Relaxed structures from a DFT study of these cases:
- C on N's site with added H near the interface of Al2O3 on GaN(0001)
- C on N's site near the interface of Al2O3 on GaN(0001)

They can include metastable forms and reference structures, such as a clean host or a free molecule. Learned potentials proposed many of the starting structures, and made any amorphous part.

A periodic cell (Al52CGa75H5N74O79, charge +3, net moment 1 μB), relaxed in r2SCAN:
286
Lattice="11.4785 0 0 -0.4415 11.47 0 -0.3313 -0.3754 23.6772" pbc="T T T"
N 7.856 5.498 0.047
N 0.789 10.086 0.043
N 8.73 2.464 0.113
N 2.521 4.004 0.059
N 10.944 4.788 0.11
N 6.532 0.175 0.228
N 0.327 1.688 0.182
N 4.746 6.263 0.17
N 6.96 8.555 0.156
N 3.9 9.363 0.182
N 1.679 7.063 0.251
N 10.036 7.837 0.302
N 9.146 10.897 0.284
Ga 5.146 1.483 0.66
Ga 2.15 2.196 0.677
Ga 7.342 3.744 0.666
Ga 4.297 4.471 0.731
Ga 2.536 10.627 0.729
Ga 8.29 0.738 0.84
Ga 10.468 3.015 0.751
Ga 1.216 5.243 0.777
Ga 9.571 6.01 0.792
Ga 6.549 6.756 0.764
Ga 3.475 7.576 0.805
Ga 0.334 8.36 0.827
Ga 5.659 9.832 0.81
Ga 10.959 11.339 0.786
Ga 8.677 9.094 0.879
N 5.182 1.437 2.66
N 2.11 2.195 2.658
N 10.501 2.971 2.711
N 7.395 3.727 2.674
N 4.307 4.482 2.697
N 1.23 5.259 2.732
N 9.614 6.015 2.75
N 6.534 6.785 2.727
N 2.536 10.616 2.703
N 10.952 11.373 2.737
N 8.284 0.693 2.773
N 3.438 7.556 2.752
N 0.354 8.326 2.772
N 8.722 9.092 2.809
N 5.646 9.854 2.753
Ga 3.431 0.927 3.33
Ga 0.353 1.695 3.346
Ga 5.643 3.206 3.323
Ga 2.552 3.961 3.339
Ga 4.771 6.26 3.338
Ga 6.508 0.181 3.36
Ga 8.73 2.482 3.364
Ga 10.943 4.743 3.373
Ga 7.848 5.493 3.353
Ga 1.675 7.035 3.381
Ga 10.057 7.801 3.384
Ga 6.956 8.566 3.395
Ga 3.871 9.354 3.357
Ga 0.794 10.109 3.395
Ga 9.179 10.885 3.39
N 6.519 0.176 5.31
N 3.424 0.923 5.292
N 0.346 1.691 5.308
N 8.743 2.466 5.321
N 5.649 3.214 5.286
N 2.552 3.964 5.298
N 10.944 4.745 5.329
N 7.859 5.51 5.306
N 4.775 6.272 5.291
N 1.671 7.031 5.346
N 10.062 7.807 5.344
N 6.963 8.584 5.338
N 3.867 9.352 5.31
N 0.777 10.098 5.349
N 9.182 10.881 5.341
Ga 5.182 1.442 5.94
Ga 7.407 3.735 5.947
Ga 4.318 4.49 5.915
Ga 6.541 6.791 5.937
Ga 3.455 7.558 5.909
Ga 11.381 -0.077 5.985
Ga 8.284 0.683 5.959
Ga 2.103 2.187 5.961
Ga 10.507 2.963 5.976
Ga 1.231 5.234 5.95
Ga 9.615 6.021 5.963
Ga 0.349 8.309 5.956
Ga 8.734 9.098 5.966
Ga 5.63 9.869 5.953
Ga 2.541 10.621 5.967
N 3.52 7.555 7.846
N -0.102 -0.057 7.942
N 8.289 0.671 7.91
N 5.175 1.441 7.885
N 2.098 2.156 7.923
N 10.517 2.963 7.936
N 7.42 3.733 7.896
N 4.323 4.499 7.865
N 1.24 5.176 7.907
N 9.621 6.022 7.916
N 6.588 6.809 7.883
N 0.182 8.458 7.925
N 8.718 9.115 7.917
N 5.618 9.883 7.898
N 2.524 10.609 7.918
Ga 8.741 2.448 8.546
Ga 5.647 3.217 8.505
Ga 2.6 3.893 8.545
Ga 4.859 6.27 8.487
Ga 6.952 8.624 8.525
Ga 3.863 9.357 8.548
Ga 6.512 0.2 8.555
Ga 3.436 0.907 8.585
Ga 0.337 1.687 8.639
Ga 10.91 4.747 8.595
Ga 7.862 5.508 8.568
Ga 2.051 6.709 8.645
Ga 9.941 7.797 8.608
Ga 0.771 10.188 8.634
Ga 9.18 10.889 8.589
H 0.685 7.943 8.65
N 5.627 3.255 10.424
N 4.794 6.324 10.409
N 6.498 0.262 10.496
N 3.4 0.922 10.531
N 8.736 2.437 10.479
N 2.596 3.967 10.502
N 7.812 5.528 10.524
C 1.739 7.005 10.545
N 6.991 8.668 10.453
N 3.887 9.408 10.473
N 9.229 10.877 10.534
N 0.344 1.624 10.627
N 10.844 4.71 10.556
N 10.067 7.742 10.55
N 0.806 10.008 10.582
Ga 1.168 5.185 11.045
Ga 7.387 3.713 11.059
Ga 4.373 4.559 11.086
Ga 6.523 6.875 11.107
Ga 3.518 7.648 11.13
Ga 8.761 9.12 11.136
Ga 5.649 9.948 11.088
Ga 8.274 0.674 11.191
Ga 5.143 1.524 11.176
Ga 2.118 2.197 11.224
Ga 10.459 2.906 11.176
Ga 2.546 10.613 11.23
Ga 9.528 6.004 11.314
Ga 0.319 8.241 11.329
Ga -0.519 11.276 11.345
H 8.34 0.558 12.722
O 4.771 1.943 12.937
O 7.316 3.345 12.865
O 4.798 4.789 12.907
O 1.083 4.999 12.86
O 6.618 7.399 12.853
O 3.953 7.541 12.9
O 9.092 8.96 12.939
O 5.349 10.034 12.889
O 1.829 2.429 13.04
O 10.388 2.99 13.093
O -0.237 10.704 13.11
O 2.557 10.812 13.09
O 9.055 6.123 13.151
O 0.216 7.837 13.187
Al 8.168 7.67 13.71
Al 5.605 3.302 13.755
Al 0.505 3.569 13.821
Al 5.334 8.424 13.838
Al 8.714 2.909 13.914
Al 4.075 6.088 13.915
Al 0.853 6.364 13.964
Al 4.158 10.928 13.963
Al 10.577 9.2 14.129
Al 1.145 11.116 14.35
Al 2.862 2.377 14.509
O 8.664 1.321 14.742
O 2.468 6.194 14.729
O -0.266 5.223 14.858
Al 9.366 5.733 14.947
O 6.978 8.64 14.868
O 5.554 0.501 15.012
O 4.134 3.582 14.98
O 4.279 9.451 14.985
O 5.101 6.87 15.085
O 9.639 7.633 15.112
O 3.081 0.708 15.187
O 0.443 0.763 15.226
O 6.679 2.986 15.213
O 8.978 4.027 15.196
O 0.702 9.579 15.235
O 9.447 10.264 15.237
O 1.393 3.123 15.348
Al 10.163 0.523 15.396
Al 7.043 1.183 15.603
O 7.552 5.967 15.672
Al 7.963 9.663 15.963
Al 6.512 7.336 16.154
Al 7.455 4.241 16.288
Al 4.521 0.856 16.507
Al 2.483 6.533 16.47
O 7.258 11.115 16.578
Al 0.646 2.025 16.657
Al 4.321 3.968 16.712
Al -0.096 5.157 16.661
Al 4.103 9.196 16.675
O 10.329 1.555 16.819
O 0.766 6.672 16.774
O 2.653 8.233 16.847
Al 0.963 8.963 16.88
O 9.768 5.842 16.979
Al 9.595 7.621 17.05
O 7.959 8.294 17.104
O 6.157 1.473 17.213
O 3.8 2.371 17.264
O 5.9 4.539 17.344
O 3.189 5.213 17.401
O 5.344 8.081 17.369
O 10.739 8.909 17.442
O 0.123 3.655 17.523
O 3.996 10.781 17.48
O 8.489 3.85 17.779
Al 9.495 2.463 18.044
Al 7.124 0.378 18.093
O 1.525 1.424 18.145
O 1.536 9.822 18.459
Al 9.052 5.373 18.713
O 8.478 1.186 18.777
Al 3.26 2.308 18.945
O 9.674 7.214 19.023
Al 5.066 7.686 19.073
Al 10.276 9.342 19.112
Al 1.538 -0.037 19.185
Al 5.874 4.641 19.166
O 5.906 10.801 19.271
O -0.63 11.053 19.289
Al 0.31 3.484 19.382
O 2.145 3.681 19.406
Al 2.908 5.337 19.369
O 4.631 6.015 19.414
O 1.633 6.647 19.428
O 8.689 10.138 19.396
Al 4.096 10.659 19.376
O 10.546 2.226 19.478
O 10.682 4.962 19.502
O 3.741 8.819 19.457
O 3.387 0.599 19.61
Al 9.865 0.521 19.689
O 4.806 3.266 19.654
O 7.508 5.214 19.705
Al 1.929 8.45 19.65
Al -0.223 6.683 19.845
O 6.495 8.097 19.95
Al 7.113 9.69 19.872
O 0.091 8.519 20.095
O 1.573 -0.292 21.136
O 0.516 3.606 21.319
O 3.021 5.166 21.308
O 3.978 10.628 21.341
O 9.328 0.649 21.425
O 6.708 2.066 21.366
Al 5.219 2.94 21.507
O 5.788 4.763 21.547
O 2.025 8.633 21.479
O 3.409 2.287 21.563
O 8.936 3.86 21.582
Al 7.581 5.134 21.623
O 10.782 6.334 21.586
O 7.229 9.763 21.648
Al 3.157 0.458 21.655
O 8.011 6.917 21.74
Al 2.226 3.646 21.818
O 4.828 7.64 21.756
O 10.019 9.27 21.77
Al 0.465 9.586 21.756
Al 8.334 2.138 21.89
Al 10.59 4.524 21.878
Al 6.624 8.071 21.877
Al 4.468 5.898 21.971
Al 3.656 9 21.988
Al 9.615 7.536 22.145
Al 8.755 10.487 22.131
H -0.029 1.293 22.837
H 6.231 -0.225 22.882
H 1.343 6.722 22.907
N 3.084 0.509 23.65
N 5.257 2.861 23.656

A periodic cell (Al52CGa75H5N74O79, charge +3, net moment 1 μB), relaxed in r2SCAN:
286
Lattice="11.4785 0 0 -0.4415 11.47 0 -0.3313 -0.3754 23.6772" pbc="T T T"
N 7.857 5.5 0.042
N 0.792 10.091 0.037
N 8.733 2.466 0.111
N 2.523 4.006 0.059
N 10.945 4.79 0.106
N 6.535 0.178 0.228
N 0.33 1.692 0.179
N 4.749 6.265 0.165
N 1.683 7.065 0.242
N 6.962 8.557 0.153
N 3.904 9.368 0.18
N 10.039 7.839 0.295
N 9.149 10.898 0.281
Ga 5.149 1.487 0.658
Ga 2.152 2.199 0.678
Ga 10.471 3.017 0.749
Ga 7.345 3.745 0.664
Ga 4.299 4.474 0.73
Ga 2.54 10.631 0.726
Ga 8.295 0.74 0.838
Ga 1.217 5.246 0.772
Ga 9.573 6.011 0.787
Ga 6.551 6.757 0.761
Ga 3.478 7.579 0.799
Ga 0.338 8.362 0.816
Ga 5.664 9.834 0.81
Ga 10.962 11.343 0.782
Ga 8.681 9.095 0.874
N 5.186 1.442 2.658
N 2.112 2.201 2.658
N 10.506 2.972 2.709
N 7.398 3.729 2.672
N 4.308 4.487 2.697
N 1.231 5.262 2.723
N 9.617 6.016 2.743
N 6.537 6.786 2.724
N 3.443 7.562 2.744
N 2.544 10.622 2.699
N 10.958 11.376 2.732
N 8.292 0.695 2.771
N 0.359 8.33 2.758
N 8.73 9.094 2.802
N 5.655 9.856 2.755
Ga 3.434 0.935 3.328
Ga 0.358 1.696 3.348
Ga 5.646 3.212 3.323
Ga 2.552 3.969 3.342
Ga 4.773 6.266 3.338
Ga 6.515 0.188 3.354
Ga 8.736 2.484 3.362
Ga 10.948 4.745 3.371
Ga 7.851 5.495 3.353
Ga 1.678 7.039 3.372
Ga 10.066 7.8 3.376
Ga 6.969 8.565 3.391
Ga 3.877 9.357 3.354
Ga 0.8 10.11 3.386
Ga 9.188 10.884 3.389
N 6.528 0.188 5.304
N 3.426 0.938 5.29
N 0.352 1.69 5.31
N 8.747 2.468 5.318
N 5.648 3.223 5.285
N 2.546 3.978 5.301
N 10.944 4.743 5.324
N 7.857 5.512 5.305
N 4.773 6.281 5.29
N 1.671 7.037 5.32
N 10.071 7.802 5.328
N 6.983 8.58 5.334
N 3.879 9.36 5.311
N 0.789 10.104 5.333
N 9.193 10.878 5.341
Ga 5.186 1.45 5.937
Ga 7.41 3.737 5.948
Ga 4.315 4.5 5.918
Ga 6.537 6.791 5.942
Ga 3.442 7.56 5.913
Ga 5.658 9.874 5.919
Ga -0.083 -0.084 5.988
Ga 8.297 0.683 5.955
Ga 2.104 2.204 5.97
Ga 10.512 2.962 5.975
Ga 1.224 5.256 5.966
Ga 9.617 6.023 5.963
Ga 0.35 8.319 5.97
Ga 8.758 9.088 5.97
Ga 2.543 10.636 5.952
N -0.061 -0.104 7.947
N 8.308 0.662 7.907
N 5.178 1.445 7.883
N 2.101 2.198 7.933
N 10.524 2.941 7.934
N 7.421 3.731 7.896
N 4.316 4.511 7.863
N 1.218 5.246 7.918
N 9.617 6.015 7.912
N 6.555 6.805 7.886
N 3.461 7.574 7.853
N 0.359 8.308 7.916
N 8.787 9.08 7.923
N 5.686 9.886 7.874
N 2.549 10.622 7.913
Ga 3.933 9.366 8.386
Ga 6.526 0.211 8.535
Ga 8.746 2.443 8.542
Ga 5.639 3.23 8.496
Ga 2.569 3.984 8.537
Ga 4.782 6.296 8.485
Ga 7.006 8.598 8.505
Ga 3.428 0.931 8.579
Ga 0.355 1.662 8.634
Ga 10.914 4.736 8.576
Ga 7.856 5.516 8.56
Ga 1.7 7.038 8.556
Ga 10.091 7.774 8.594
Ga 0.796 10.069 8.603
Ga 9.207 10.87 8.58
H 2.809 9.08 10.083
N 5.629 3.246 10.417
N 4.816 6.304 10.409
N 6.975 8.657 10.438
N 3.735 9.361 10.441
N 6.465 0.238 10.478
N 3.388 0.958 10.537
N 8.727 2.424 10.477
N 2.587 4.003 10.5
N 10.839 4.706 10.546
N 7.818 5.52 10.518
C 1.742 7.029 10.533
N 9.218 10.871 10.526
N 0.342 1.619 10.627
N 10.068 7.739 10.551
N 0.818 9.995 10.587
Ga 1.151 5.214 11.032
Ga 7.389 3.709 11.054
Ga 4.378 4.545 11.075
Ga 6.532 6.852 11.1
Ga 8.771 9.104 11.118
Ga 5.706 9.942 11.083
Ga 8.27 0.66 11.185
Ga 5.144 1.53 11.174
Ga 2.101 2.243 11.22
Ga 10.454 2.903 11.164
Ga 3.52 7.492 11.185
Ga 9.529 6 11.303
Ga 0.299 8.227 11.349
Ga 2.48 10.728 11.298
Ga -0.532 11.269 11.333
H 8.256 0.533 12.714
O 6.614 7.4 12.843
O 5.271 9.979 12.834
O 4.79 1.929 12.939
O 7.318 3.348 12.864
O 4.803 4.775 12.899
O 1.069 5.013 12.853
O 3.941 7.492 12.94
O 9.085 8.965 12.931
O 1.83 2.45 13.046
O 10.383 2.99 13.085
O 9.049 6.125 13.145
O -0.236 10.708 13.104
O 2.545 10.834 13.131
O 0.212 7.846 13.212
Al 5.61 3.299 13.747
Al 8.165 7.672 13.702
Al 0.491 3.583 13.818
Al 5.32 8.378 13.843
Al 8.716 2.908 13.905
Al 4.066 6.029 13.956
Al 0.846 6.364 13.973
Al 4.16 10.91 13.966
Al 10.568 9.206 14.127
Al 1.123 11.141 14.367
Al 2.84 2.404 14.534
O 8.651 1.325 14.739
O 2.452 6.177 14.753
O -0.282 5.222 14.855
Al 9.353 5.732 14.941
O 6.966 8.636 14.862
O 5.547 0.484 15.01
O 4.117 3.622 14.978
O 4.285 9.435 14.98
O 5.103 6.845 15.094
O 9.631 7.636 15.11
O 3.059 0.74 15.213
O 0.417 0.783 15.219
O 6.657 2.985 15.218
O 8.97 4.022 15.194
O 0.695 9.606 15.246
O 9.437 10.265 15.232
Al 10.14 0.525 15.4
O 1.368 3.139 15.356
Al 7.032 1.183 15.6
O 7.548 5.962 15.664
Al 7.955 9.659 15.959
Al 6.513 7.329 16.158
Al 7.45 4.238 16.288
Al 4.509 0.857 16.507
Al 2.457 6.527 16.491
O 7.256 11.115 16.574
Al 0.625 2.024 16.661
Al 4.324 3.981 16.718
Al -0.118 5.139 16.659
Al 4.095 9.188 16.675
O 10.313 1.538 16.832
O 0.748 6.643 16.799
O 2.632 8.236 16.841
Al 0.961 9.005 16.889
O 9.752 5.841 16.976
Al 9.599 7.622 17.046
O 7.956 8.289 17.098
O 6.147 1.466 17.209
O 3.8 2.382 17.261
O 5.903 4.547 17.35
O 3.192 5.219 17.413
O 5.338 8.076 17.366
O 10.738 8.916 17.442
O 0.091 3.639 17.526
O 3.986 10.777 17.471
O 8.484 3.849 17.779
Al 7.122 0.379 18.091
O 1.517 1.425 18.14
Al 9.493 2.466 18.052
O 1.539 9.835 18.464
Al 9.049 5.376 18.711
O 8.469 1.191 18.782
Al 3.263 2.316 18.945
O 9.677 7.222 19.019
Al 5.065 7.688 19.074
Al 10.269 9.338 19.116
Al 1.532 -0.027 19.191
Al 5.875 4.646 19.175
O 5.899 10.802 19.264
O -0.634 11.05 19.295
Al 0.305 3.482 19.386
O 2.139 3.683 19.399
Al 2.908 5.337 19.373
O 4.632 6.018 19.422
O 1.639 6.65 19.432
O 3.739 8.821 19.449
O 8.681 10.14 19.387
Al 4.089 10.661 19.37
O 10.541 2.223 19.487
O 10.681 4.964 19.496
O 3.386 0.606 19.604
Al 9.859 0.519 19.688
O 4.803 3.271 19.654
O 7.51 5.219 19.705
Al 1.93 8.453 19.651
Al -0.219 6.684 19.838
O 6.495 8.1 19.946
Al 7.107 9.695 19.871
O 0.095 8.521 20.091
O 1.573 -0.284 21.135
O 0.517 3.609 21.317
O 3.022 5.165 21.307
O 3.976 10.632 21.335
O 9.325 0.648 21.423
O 6.709 2.069 21.362
Al 5.221 2.942 21.51
O 5.79 4.766 21.541
O 2.027 8.64 21.477
O 3.408 2.29 21.56
O 8.937 3.862 21.579
Al 7.584 5.136 21.624
O 10.783 6.335 21.579
O 7.227 9.767 21.647
Al 3.158 0.462 21.655
O 8.011 6.92 21.736
Al 2.226 3.647 21.821
O 4.827 7.645 21.752
O 10.018 9.273 21.76
Al 0.466 9.592 21.753
Al 8.335 2.14 21.887
Al 10.59 4.527 21.878
Al 6.625 8.074 21.876
Al 4.47 5.901 21.966
Al 3.658 9.005 21.988
Al 9.617 7.537 22.138
Al 8.755 10.488 22.13
H -0.024 1.296 22.834
H 6.236 -0.223 22.882
H 1.35 6.721 22.898
N 3.087 0.513 23.648
N 5.259 2.865 23.653

A periodic cell (Al52CGa75H5N74O79, charge +4), relaxed in r2SCAN:
286
Lattice="11.4785 0 0 -0.4415 11.47 0 -0.3313 -0.3754 23.6772" pbc="T T T"
N 2.524 4.005 0.045
N 7.855 5.498 0.047
N 0.791 10.087 0.045
N 8.727 2.466 0.111
N 10.941 4.788 0.089
N 6.534 0.175 0.219
N 0.327 1.688 0.177
N 4.751 6.261 0.162
N 1.68 7.064 0.241
N 6.962 8.552 0.151
N 3.903 9.365 0.179
N 10.038 7.837 0.302
N 9.147 10.898 0.286
Ga 5.149 1.484 0.655
Ga 2.15 2.201 0.663
Ga 10.467 3.019 0.738
Ga 7.343 3.746 0.668
Ga 4.292 4.477 0.725
Ga 2.538 10.628 0.725
Ga 8.288 0.742 0.835
Ga 1.211 5.242 0.757
Ga 9.572 6.008 0.782
Ga 6.547 6.757 0.763
Ga 3.477 7.576 0.79
Ga 0.337 8.361 0.822
Ga 5.664 9.833 0.802
Ga 10.96 11.34 0.784
Ga 8.675 9.093 0.871
N 2.115 2.202 2.642
N 5.192 1.44 2.653
N 10.501 2.975 2.699
N 7.398 3.728 2.675
N 4.31 4.484 2.693
N 1.23 5.254 2.711
N 9.616 6.01 2.738
N 6.538 6.784 2.727
N 3.447 7.553 2.732
N 5.661 9.853 2.744
N 2.545 10.617 2.707
N 10.958 11.373 2.742
N 8.285 0.695 2.766
N 0.361 8.327 2.771
N 8.725 9.088 2.797
Ga 3.439 0.941 3.308
Ga 0.36 1.707 3.324
Ga 5.648 3.208 3.323
Ga 2.553 3.965 3.336
Ga 4.776 6.261 3.341
Ga 3.889 9.343 3.336
Ga 6.513 0.181 3.358
Ga 8.735 2.482 3.361
Ga 10.948 4.742 3.369
Ga 7.852 5.492 3.356
Ga 1.689 7.024 3.357
Ga 10.058 7.793 3.362
Ga 6.966 8.562 3.397
Ga 0.803 10.107 3.391
Ga 9.174 10.88 3.37
N 6.522 0.176 5.308
N 3.439 0.954 5.268
N 0.356 1.717 5.283
N 8.749 2.464 5.319
N 5.653 3.223 5.284
N 2.552 3.972 5.294
N 10.946 4.747 5.322
N 7.859 5.51 5.308
N 4.775 6.278 5.292
N 1.689 7.016 5.305
N 10.057 7.792 5.316
N 6.984 8.577 5.341
N 3.901 9.34 5.284
N 9.169 10.871 5.318
N 0.795 10.105 5.384
Ga 11.346 -0.033 5.897
Ga 5.197 1.453 5.94
Ga 7.413 3.735 5.949
Ga 4.318 4.497 5.918
Ga 6.537 6.788 5.948
Ga 3.45 7.56 5.923
Ga 0.344 8.254 5.898
Ga 2.623 10.645 5.879
Ga 8.285 0.681 5.957
Ga 2.11 2.203 5.963
Ga 10.51 2.971 5.975
Ga 1.231 5.241 5.967
Ga 9.614 6.014 5.969
Ga 8.756 9.083 5.971
Ga 5.656 9.862 5.952
N -0.101 -0.059 7.881
N 8.31 0.654 7.908
N 5.186 1.444 7.885
N 2.104 2.19 7.927
N 10.528 2.941 7.935
N 7.427 3.731 7.896
N 4.317 4.508 7.863
N 1.221 5.241 7.919
N 9.624 6.019 7.923
N 6.556 6.806 7.894
N 3.451 7.575 7.859
N 0.36 8.288 7.888
N 8.797 9.076 7.927
N 5.657 9.872 7.898
N 2.597 10.639 7.859
Ga 0.802 10.119 7.984
Ga 6.527 0.197 8.549
Ga 8.748 2.44 8.542
Ga 5.644 3.232 8.496
Ga 2.572 3.978 8.541
Ga 4.777 6.297 8.481
Ga 7.001 8.604 8.519
Ga 3.895 9.346 8.533
Ga 3.438 0.939 8.585
Ga 0.361 1.674 8.64
Ga 10.918 4.733 8.584
Ga 7.856 5.517 8.564
Ga 1.716 7.025 8.566
Ga 10.09 7.774 8.61
Ga 9.201 10.866 8.583
H 0.882 9.629 9.902
N 5.627 3.256 10.415
N 4.784 6.324 10.409
N 7.026 8.661 10.449
N 6.512 0.255 10.49
N 3.403 0.918 10.534
N 8.739 2.427 10.474
N 2.596 3.97 10.508
N 7.807 5.522 10.523
C 1.733 6.999 10.546
N 3.905 9.411 10.469
N 9.259 10.863 10.527
N 0.354 1.601 10.631
N 10.847 4.692 10.555
N 10.121 7.714 10.574
N 0.841 9.92 10.876
Ga 7.389 3.705 11.059
Ga 4.371 4.558 11.085
Ga 1.165 5.191 11.052
Ga 6.525 6.875 11.107
Ga 3.504 7.652 11.129
Ga 8.794 9.109 11.141
Ga 5.677 9.939 11.082
Ga 8.287 0.665 11.19
Ga 5.16 1.523 11.168
Ga 2.12 2.199 11.241
Ga 10.461 2.892 11.175
Ga 9.526 5.976 11.321
Ga 2.618 10.624 11.29
Ga -0.529 11.284 11.394
Ga 0.317 8.135 11.5
H 8.359 0.54 12.719
O 6.64 7.403 12.849
O 4.799 1.931 12.922
O 7.318 3.341 12.863
O 4.807 4.782 12.902
O 1.066 5.002 12.873
O 3.969 7.536 12.893
O 9.129 8.959 12.945
O 5.371 10.019 12.882
O 1.823 2.428 13.057
O 10.378 2.974 13.09
O 2.588 10.835 13.134
O 9.064 6.121 13.156
O -0.239 10.737 13.159
O 0.221 7.814 13.317
Al 8.189 7.674 13.719
Al 5.604 3.294 13.754
Al 0.48 3.567 13.829
Al 5.354 8.408 13.842
Al 8.706 2.898 13.917
Al 4.09 6.079 13.912
Al 0.861 6.324 14.042
Al 4.2 10.905 13.964
Al 10.584 9.221 14.186
Al 1.152 11.157 14.392
Al 2.83 2.4 14.551
O 8.649 1.313 14.748
O 2.499 6.168 14.74
O -0.289 5.179 14.866
O 6.992 8.636 14.872
O 5.533 0.507 15.019
O 4.128 3.584 14.981
Al 9.356 5.721 14.958
O 4.303 9.438 14.988
O 5.121 6.865 15.075
O 9.627 7.628 15.13
O 3.041 0.743 15.235
O 6.667 2.982 15.215
O 8.964 4.015 15.202
O 0.424 0.788 15.253
O 0.707 9.619 15.267
O 9.443 10.268 15.269
Al 10.148 0.532 15.416
O 1.368 3.144 15.367
Al 7.028 1.183 15.61
O 7.557 5.961 15.685
Al 7.955 9.662 15.983
Al 6.519 7.331 16.161
Al 7.447 4.234 16.293
Al 4.498 0.861 16.514
Al 2.493 6.53 16.476
O 7.238 11.113 16.584
Al 0.627 2.033 16.68
Al 4.317 3.971 16.715
Al -0.098 5.137 16.664
O 0.768 6.653 16.71
Al 4.105 9.193 16.679
O 10.306 1.561 16.841
O 2.649 8.234 16.854
Al 0.972 8.988 16.896
O 9.774 5.833 16.996
Al 9.592 7.612 17.06
O 7.956 8.291 17.12
O 6.14 1.476 17.218
O 3.787 2.381 17.272
O 5.894 4.543 17.344
O 3.187 5.213 17.416
O 5.34 8.07 17.37
O 10.749 8.891 17.453
O 3.987 10.779 17.48
O 0.121 3.656 17.551
O 8.475 3.85 17.79
Al 7.103 0.379 18.099
Al 9.467 2.459 18.067
O 1.512 1.438 18.171
O 1.54 9.831 18.472
Al 9.047 5.369 18.724
O 8.454 1.181 18.796
Al 3.252 2.31 18.951
O 9.671 7.207 19.033
Al 5.065 7.683 19.076
Al 10.276 9.341 19.116
Al 1.532 -0.031 19.199
Al 5.87 4.643 19.163
O 5.895 10.793 19.273
O -0.635 11.052 19.292
Al 0.303 3.467 19.396
O 2.142 3.682 19.432
Al 2.901 5.34 19.369
O 4.627 6.014 19.426
O 1.619 6.648 19.412
O 8.687 10.135 19.399
Al 4.087 10.655 19.375
O 10.525 2.221 19.492
O 10.666 4.948 19.544
O 3.738 8.814 19.463
O 3.384 0.601 19.614
Al 9.855 0.513 19.692
O 4.807 3.265 19.655
O 7.499 5.217 19.708
Al 1.925 8.449 19.654
Al -0.228 6.683 19.853
O 6.496 8.093 19.949
Al 7.109 9.689 19.87
O 0.089 8.521 20.101
O 1.57 -0.289 21.142
O 0.509 3.585 21.325
O 3.01 5.178 21.308
O 3.975 10.629 21.341
O 9.321 0.647 21.43
O 6.694 2.051 21.382
Al 5.211 2.942 21.495
O 2.022 8.63 21.482
Al 3.158 0.458 21.65
O 3.412 2.288 21.565
O 8.92 3.857 21.58
O 5.784 4.758 21.552
Al 7.575 5.135 21.618
O 10.79 6.342 21.595
O 7.227 9.761 21.649
O 8.011 6.914 21.743
Al 2.224 3.647 21.796
Al 10.581 4.526 21.844
O 4.829 7.641 21.757
O 10.018 9.272 21.776
Al 0.463 9.586 21.754
Al 8.329 2.136 21.885
Al 6.624 8.069 21.87
Al 4.467 5.9 21.958
Al 3.656 9 21.98
Al 9.615 7.537 22.143
Al 8.752 10.485 22.13
H -0.032 1.289 22.831
H 6.229 -0.221 22.872
H 1.339 6.726 22.897
N 3.087 0.509 23.649
N 5.26 2.861 23.659
